{"compound": "V2AlC", "space_group": "P63/mmc", "system": "Cl trapped at a vacancy of Al", "method": "r²SCAN", "remark": "not checked against measurements", "log10 of the vacancies per host atom needed to trap half of the Cl (100 °C)": -51.9, "log10 of the vacancies per host atom needed to trap half of the Cl (400 °C)": -29.3, "log10 of the vacancies per host atom needed to trap half of the Cl (800 °C)": -18.8}